[r²SCAN+rVV10] amorphous WO3, reaction W-O + HBr → W-Br + H-O of one molecule with one W-O bond, at one 1.69 Å bond picked as typical, with the attacked W bonded to 5 O, and the leaving O to 1 W, before the molecule comes (remark: a learned potential made the glass; its cells are open ones, with large voids): attacked-W Bader charge = 2.98 e, leaving O Bader charge = -0.78 e